Ca2TeSe2 (I4/mmm) | r2SCAN | mean electron effective mass: 0.28 electron masses
Ca2AlNbO6 (Fm-3m, cubic) | LDA | mean electron effective mass: 0.78 electron masses
Na2PtS2 (Immm, orthorhombic), +1.6% [010] uniaxial strain | PBEsol (remark: doubtful) | mean electron effective mass: 0.40 electron masses
NaP3O4Br2 (Amm2, orthorhombic) | r2SCAN | mean electron effective mass: 0.39 electron masses
C7H8O2S (P-1, triclinic) | rVV10 | mean electron effective mass: 2.49 electron masses
SnGeS2Se2 (Cm) | AK13 (remark: doubtful) | mean electron effective mass: 0.58 electron masses
ordered AuAl0.5Ga0.5O2 (R-3m, rhombohedral) | r²SCAN+D3(BJ)-ATM | mean electron effective mass: 0.47 electron masses
ordered Mg0.2Cd0.8S0.6Te0.1Se0.3 (Pm, monoclinic) | PBEsol | mean electron effective mass: 0.11 electron masses